DFT results

HSE06+D3 predicts that C₁₃H₁₀N₄Te₅ in C2, #5 (-1.5% biaxial strain in the (010) plane) has a calculated bandgap of 1.92 eV.
OFR2 gives GeHgMn₂O₆ in R3, #146 a calculated bandgap of 0.49 eV.
PBE0@PBE gives LaNbO₆Sn₂ in R3̄, #148 a calculated bandgap of 4.24 eV.
HSEsol predicts that Au₈Cu₂Mn in C2/m, #12 has a calculated bandgap of 0.00 eV.
BEEF-vdW gives Co₆Fe₅In in Immm, #71 (+1.6% biaxial strain in the (001) plane) a calculated bandgap of 0.00 eV.
DFT-LDA gives AlLu₄Mg₃ in P4/mmm, #123 (+2.4% biaxial strain in the (001) plane) a calculated bandgap of 0.00 eV.
RS-DDH predicts that C22H25Br2NO2S2Si in P-1 has a calculated bandgap of 3.40 eV.
DFT (PBEsol) predicts that ZnFe2CrO6 in R3 has a calculated bandgap of 0.00 eV.
DSH gives FeLiO₆Sn₂ in R3, #146 (spins parallel) a calculated bandgap of 4.58 eV.
HSE12s gives C₃NbTaW in P3m1, #156 a calculated bandgap of 0.00 eV.
optB86b-vdW predicts that Bi₂S₄Sr in R3̄m, #166 (R-3m order with 40% unlike pairs) has a calculated bandgap of 1.08 eV.
DD-r2SCANH gives MgS₄Se₂Zn₅ in P3m1, #156 (at 4 GPa) a calculated bandgap of 3.42 eV.
HSEsol gives CN₂Pb in P6₃/mmc, #194 (on the lattice of SnCN2) a calculated bandgap of 0.98 eV.
mBEEF predicts that Cd₂K₂SrTe₄ in C2/m, #12 (-1.6% biaxial strain in the (010) plane) has a calculated bandgap of 1.76 eV.
DFT (PBEsol) gives NaBaTiBiO6 in F-43m (-1% biaxial strain in the (001) plane) (remark: doubtful: two programs disagree under PBEsol) a calculated bandgap of 1.01 eV.
HSE06+D3 predicts that Cl₃Si in R3̄, #148 (-1.6% biaxial strain in the (0001) plane) has a calculated bandgap of 6.39 eV.
HSE06 hybrid DFT predicts that IrAsTe in Pca21 (-1.5% uniaxial strain along [010]) has a calculated bandgap of 1.38 eV.
r2SCAN+D3(BJ) predicts that I₇Nb₃Te in P3m1, #156 (+0.8% uniaxial strain along [11-20]) has a calculated bandgap of 0.62 eV.
r2SCAN+D3(BJ) predicts that C₄H₉NO₄Se in Pc, #7 (at 4.5 GPa) has a calculated bandgap of 3.84 eV.
Experimentally, FeSi (cubic, P213) at ambient pressure has a band gap of 0.06 eV (approximate, below 100 K; gap closes at higher temperature). GW (G₀W₀@PBE) gives ε-FeSi in P2₁3, #198 (at 8 GPa) a calculated bandgap of 0.28 eV.
HSE06 hybrid DFT gives BaLaFeHfO6 in I-4 (remark: not the ground state) a calculated bandgap of 3.30 eV.
HSE06 hybrid DFT gives C₂GaInSc₄ in R3̄m, #166 a calculated bandgap of 0.00 eV.
ωB97X gives AuIrS₄ in P2/m, #10 (+2.25% biaxial strain in the (001) plane) a calculated bandgap of 5.60 eV.
DFT (PBEsol) gives HgS₂Zn in P3m1, #156 (at 2 GPa) a calculated bandgap of 0.44 eV.
HSE06 hybrid DFT gives AlTe₆Y₃ in R3̄, #148 (at 1 GPa) a calculated bandgap of 0.94 eV.
HSE06 hybrid DFT gives CuF₆Rb in R3̄, #148 (remark: doubtful: two programs disagree under PBEsol) a calculated bandgap of 2.85 eV.
HSE12s+SOC predicts that C₄H₄GaI₃N₂ in P1̄, #2 (+1.6% biaxial strain in the (001) plane) has a calculated bandgap of 3.20 eV.
HISS gives AgAl₆PtRu₂ in Amm2, #38 a calculated bandgap of 0.00 eV.
rVV10 predicts that C₃₂H₁₆O₆ in P2₁/c, #14 has a calculated bandgap of 0.66 eV.
r2SCAN meta-GGA gives CoFe₅GeMn in P2/m, #10 a calculated bandgap of 0.00 eV.
HSE06+D3(BJ) predicts that Br₆PdTe₂ in P1̄, #2 has a calculated bandgap of 1.67 eV.
HSE06 hybrid DFT predicts that AlCaMgSn₂ in I4̄m2, #119 has a calculated bandgap of 0.00 eV.